First-principles data

formula & space group & measured & method & result \\
\hline
VTcCl$_5$F & No. 1 & - & r2SCAN+U & calculated density 3.04 g/cm3 \\
Rb$_2$InAlH$_4$ & No. 51 & - & DD-RSH-CAM with spin-orbit coupling & calculated VBM–CBM gap 1.82 eV \\
Mg3NF3 & Pm-3m & - & r2SCAN+rVV10 & magnetization M 0.00 μB per atom \\
Na2MgGeTe4 & I-42m & - & r2SCAN+rVV10 & magnetization M 0.00 μB per atom \\
RuIrCu$_2$Zn$_4$ & No. 123 & - & r2SCAN & calculated density 10.90 g/cm3; energy relative to the most stable decomposition products 45 meV/atom; cohesive energy (E$_{coh}$) 3.51 eV per atom; density of states at the Fermi level 0.30 per eV per atom \\
AgYTe$_2$ & No. 166 & AgYTe2 (trigonal, CuScS2 type, P3m1): density = 6.6 g/cm³ (X-ray) & r2SCAN & calculated density 6.39 g/cm3; cohesive energy (E$_{coh}$) 3.91 eV per atom \\
Cu$_2$SO$_4$ & No. 70 & - & HSE06 & calculated VBM–CBM gap 3.00 eV \\
V$_2$OsN & No. 194 & - & r2SCAN & calculated density 11.38 g/cm3; energy relative to the most stable decomposition products 17 meV/atom; cohesive energy (E$_{coh}$) 6.39 eV per atom; density of states at the Fermi level 0.50 per eV per atom \\
Li$_5$Cr$_3$O$_8$ & No. 5 & - & r2SCAN & calculated density 3.97 g/cm3; energy relative to the most stable decomposition products 22 meV/atom; cohesive energy (E$_{coh}$) 4.86 eV per atom \\
Sn2AsSe & P4/mmm & - & PBE & calculated density 6.22 g/cm3; energy relative to the most stable decomposition products 42 meV/atom; cohesive energy (E$_{coh}$) 3.19 eV per atom; density of states at the Fermi level 0.45 per eV per atom \\
ErOs$_3$Si$_2$ & No. 74 & - & PBE & heat of formation -0.42 eV per atom \\
ReRu & No. 51 & - & r2SCAN & magnetization M 0.00 μB per atom \\